crystal & system & method & remark & result \\
\hline
missing oxygen atom with 2 added hydrogen atoms near the GaN(0001)/Al2O3 interface & 1.1 Å into the amorphous Al2O3 from interface 1, the Ga face, (0001), of GaN against Al2O3 & DFT-HSE06 & one site in one model; one charge is only metastable; the passivant doesn't stay bonded at the defect; this method missed its lab check & (+3/+2) charge transition level above the VBM of GaN -0.08 eV \\
V_Ga near the SiO2/GaN interface on the polar faces of GaN & 3.3 Å into the GaN from interface 1, the Ga face, (0001), of GaN against SiO2 & DFT-HSE06 & one site in one model; a metastable level; a broken-symmetry spin state; this method missed its lab check & (+1/0) charge transition level above the VBM of GaN 0.52 eV \\